Simulation summary

According to r2SCAN+rVV10, the band of the C-C stretch of CH2 bonded to C and Si (mixed with the C-C stretch of CH3 bonded to C; rock of CH3 bonded to C; one mode per cell) at the reacting site before the step O-H* + O-Si(nPr)Cl2* → (O)2Si(nPr)Cl* + HCl (earlier: Si(nPr)Cl3 binds at O-H and loses Cl as HCl) on amorphous SiO2 with 4.1 OH/nm² (cell area 1.5 nm²) (remark: one small patch, and a learned potential made the glass) has an average interatomic distance in the bonds that stretch of 1.536 Å, a longitudinal Cartesian force constant between the bonded atoms of 16.1 eV/Å² and an assigned motion's contribution to the vibrational band of 37 %.